Calculated properties

| Crystal | Symmetry | Case | Functional | Remark | Surface energy [J/m²] |
|---|---|---|---|---|---|
| SrMgAl4 | P6/mmm | (10-10) surface, 16.1 Å film | DFT-LDA | doubtful: it includes the strain energy of another functional's geometry | 1.14 |
| SrCuInSe3 (strontium copper indium selenide) | P21/m | (010) surface plane, 6.1 Å thin film | r2SCAN+D3(BJ)-ATM | - | 0.71 |
| HfTiN (hafnium titanium nitride) | P3m1 | (11-20) surface plane, 15.5 Å thin film | SOGGA | doubtful: it includes the strain energy of another functional's geometry | 2.51 |
| Ti-Cu-Al compound Ti3CuAl2 | P2/m | (001) surface plane, 13.7 Å thin film | r2SCAN+D3(BJ)-ATM | - | 2.15 |
| MnAl3 | P42/mnm | (100) surface, 6.2 Å film | hybrid DFT (HSE06) | doubtful: it includes the strain energy of another functional's geometry | 1.07 |
| RhPtGe2 (rhodium platinum germanide) | Pmn21 | (010) surface plane, 11.1 Å thin film | rev-vdW-DF2 | doubtful: it includes the strain energy of another functional's geometry | 2.07 |
| Pt4Ni5 | I4/mmm | (100) surface, 7.8 Å film | HSEsol | doubtful: it includes the strain energy of another functional's geometry | 1.97 |
| vacancy-ordered double perovskite Rb2PdI6 | - | (111) surface plane, 12.8 Å thin film | BLYP | - | 0.02 |
| Ag-Zn-Al compound Ag3ZnAl6 | P-3m1 | (10-10) surface plane, 5.1 Å thin film | hybrid DFT (HSE06) | doubtful: it includes the strain energy of another functional's geometry | 0.74 |
| Cu2SiSe3 | Cmc21 | (100) surface, 11.5 Å film | DFT-LDA | doubtful: it includes the strain energy of another functional's geometry | 0.37 |
| InAlNSb | P3m1 | (11-20) surface, 5.8 Å film | vdW-DF-cx | - | 0.56 |
| Ag-Al compound AgAl3 | P4/nmm | (100) surface plane, 5.7 Å thin film | HISS | doubtful: it includes the strain energy of another functional's geometry | 0.84 |
| Sr2SbBr | R-3m | (11-20) surface, 4.7 Å film | HSE12 | doubtful: it includes the strain energy of another functional's geometry | 0.49 |
| InAlS2 | C2 | (100) surface, 5.0 Å film | HSEsol | doubtful: it includes the strain energy of another functional's geometry | 0.15 |
| Heusler TiCo2Al | Fm-3m | (110) surface, 6.1 Å film | EAM (force field) | - | 1.51 |
| K2Hg2AsSb | P3m1 | (11-20) surface, 4.7 Å film | hybrid DFT (HSE06) | doubtful: it includes the strain energy of another functional's geometry | 0.27 |
| Zr-Zn compound Zr2Zn3 | Cmcm | (001) surface plane, 8.4 Å thin film | r2SCAN+SOC | doubtful: it includes the strain energy of another functional's geometry | 1.76 |
| Pd-Au-In compound Pd4AuIn | C2/m | (010) surface plane, 7.8 Å thin film | DFT (r2SCAN) | - | 1.53 |
| Y3ZnGa2 | P-3m1 | (10-10) surface, 12.9 Å film | DFT-LDA | doubtful: it includes the strain energy of another functional's geometry | 1.39 |
| Sc2GeTe4 | I-4m2 | (100) surface plane, 5.8 Å thin film | PET-OMat-S (machine-learned potential) | - | 0.13 |
| TiVC (titanium vanadium carbide) | I-42d | (110) surface plane, 4.8 Å thin film | DFT (PBEsol) | - | 3.13 |
| Sc-In-Ga compound Sc5In4Ga | P4/mmm | (110) surface plane, 9.0 Å thin film | HSEsol | doubtful: it includes the strain energy of another functional's geometry | 1.16 |
| CuGeAsS | R3m | (11-20) surface, 3.8 Å film | DFT-LDA | doubtful: it includes the strain energy of another functional's geometry | 0.68 |
| LiBiF4 | I41/a | (001) surface, 5.6 Å film | MACE-MPA-0 (machine-learned potential) | - | 0.48 |